Computed values

| Formula | Symmetry | Theory | Remark | Formation energy referenced to the Cc phases of Ge2N2O and Si2N2O [meV per atom] |
|---|---|---|---|---|
| SiGeN2O | P1, No. 1 | DFT (LDA) | doubtful: it includes the strain energy of another functional's geometry | -0.961 |